DFT results

Within DFT (LDA), a neutral Fe-site vacancy (VFe) in FeRh₂Al₃ (P4/mmm, No. 123) (24-atom cell, from the pure elements) (remark: doubtful: it includes the strain energy of another functional's geometry) is found to have a formation energy of 1.2 eV.

Within hybrid DFT (HSE06), CdHg₂S₃(010) surface (Cc, No. 9) (18.6 Å film) is found to have a computed smallest direct gap of 1.322 eV.

The (110) surface of YAgCuIn (F-43m) (7.1 Å film) was studied in DFT (r2SCAN), where its density of states within about 0.2 eV of the Fermi level equals 0.642 states/eV per atom.

A neutral Ba-site vacancy (VBa) (next to 1 I and 10 P) in Ba₂P₇I (P2₁/m, No. 11) (40-atom cell, from the pure elements) was studied in DFT-PBEsol, where its formation energy equals 5.5 eV.